DFT results

We ran BEEF-vdW on rev-vdW-DF2 geometries on an ordered monolayer of the amine C6H7N (R-NH2 → RNH2*, R = phenyl) on uncoated wurtzite-phase ZnO (10-10) (areal density 3.98 nm⁻², 2-molecule supercell) (remark: not checked against measurements) and found that its energy of reaction per attached molecule starting from the unfunctionalised substrate and the gas (negative if downhill) is -1.25 eV.